DFT results

| Formula | Case | Theory | Calculated electronic gap between occupied and empty levels [eV] | M_tot per cell [μB] | Largest on-site spin moment [μB] |
|---|---|---|---|---|---|
| BN (boron nitride) | Si incorporated on the B sublattice in a sheet, substituted fraction x = 1/16 | HSE06@PBE | 2.692 | 1 | 0.250 |